Calculations on Li_i in ordered GeSe0.75S0.25 in P-1 (ordered structure, atoms exchanged with the bulk elements) with rev-vdW-DF2 with HSE06 band edges (remark: a lower state may be missing; not checked against measurements) yield a formation energy with Fermi level in mid gap of -0.73 eV and a most stable charge with Fermi level in mid gap of 1 e.